First-principles data

## Sc3AgIn2 (P-3m1), (10-10)-oriented surface, 4.3 Å film
HSE06 results
density of states within about 0.2 eV of the Fermi level: 0.789 states/eV per atom

## CaYAgAl (F-43m), (1 1 0)-oriented surface, 12.8 Å film
EV93 results
work function: 2.99 eV

## LaCrF6 (Fm-3m)
PBEsol+U results
remark: doubtful
hole mass (harmonic mean over directions): 6.055 m_e

## TiCu2 (P6/mmm), (10-10)-oriented surface, 3.6 Å film
HSE06 results
remark: doubtful: it includes the strain energy of another functional's geometry
surface energy: 1.98 J/m²

## Ca2AgCu2 (C2/c), (100) surface, 14.2 Å film
r2SCAN+rVV10 results
surface energy: 0.94 J/m²

## Bi2Te2Se (C2/m)
vdW-DF3-opt2 results
volume: 32.6 Å³ per atom

## Cd4Al6O12S (I-43m), neutral aluminum-on-cadmium antisite, 46-atom cell, from the pure elements
SevenNet-l3i5 (machine-learned potential) results
formation energy: -2.19 eV

## CdSn2As2 (R-3m), substitutional magnesium on the cadmium site, 25% Mg
r2SCAN results
density of states within about 0.4 eV of the Fermi level: 0.255 states/eV per atom

## WSi (P4/nmm), (1 0 0)-oriented surface, 11.0 Å film
PET-OMat-S (machine-learned potential) results
surface energy: 2.88 J/m²

## MgBiO3 (R-3)
r2SCAN results
formation energy: -1.75 eV per atom

## ordered ZnGeSb1.5P0.5 (C2)
AM05 results
remark: doubtful: the gap is so narrow that the bands may be crossed or inverted
computed band gap: 0.10 eV

## SrMg2PtIn (I4mm)
r2SCAN+SOC results
density of states within about 0.4 eV of the Fermi level: 0.500 states/eV per atom

## MgAgCuIn (F-43m), Ga substituting for In, 1 in 8
TM results
remark: doubtful: it includes the strain energy of another functional's geometry
substitution energy: -0.08 eV

## ordered Cs2S0.5Se0.5 (R-3m), neutral cesium-site vacancy (10-fold site), 24-atom cell
vdW-DF-cx results
net spin moment of the cell: 0.997 μB
largest spin moment on one atom: 0.155 μB

## NaLiZnSe2 (C2/m), (110) surface, 7.6 Å film
HSE06 results
computed smallest direct gap: 3.219 eV

## SrAgCu2 (R3m), (11-20)-oriented surface, 4.3 Å film
PBEsol results
density of states within about 0.2 eV of the Fermi level: 0.398 states/eV per atom

## HfNb2C3 (P-3m1), substitutional molybdenum on the niobium site, 1 in 8
LDA results
density of states within about 0.4 eV of the Fermi level: 0.309 states/eV per atom

## MnFe4Co3 (R-3m), neutral manganese-site vacancy, 32-atom cell, from the pure elements
PBEsol results
formation energy: 2.26 eV

## Pt3Ni5 (Cmmm), substitutional cobalt on the platinum site (next to 8 Ni and 4 Pt), 1 in 12
PET-OMat-S (machine-learned potential) results
substitution energy: 0.03 eV

## CoIn5 (I4/mcm)
PBEsol results
formation energy: 0.03 eV per atom

## elpasolite Rb2KNiF6, substitutional barium on the rubidium site, 1 in 8
r2SCAN results
remark: doubtful: the cells may be in different spin or electronic states, so their differences needn't come from the stated change
density of states within about 0.4 eV of the Fermi level: 0.458 states/eV per atom
spin polarisation near the Fermi level: -48.61 %
net spin moment of the cell: 11 μB
largest spin moment on one atom: 2.118 μB

## ordered MgZnSn0.5Si0.5O4 (C2/m)
HSE06@PBE results
computed band gap: 3.87 eV

## AuGa (Pnma), (110) surface, 9.3 Å film
r2SCAN results
surface energy: 0.85 J/m²

## Zn3SSeTe (Imm2), (1 0 0)-oriented surface, 10.1 Å film
r2SCAN results
ionization potential: 5.53 eV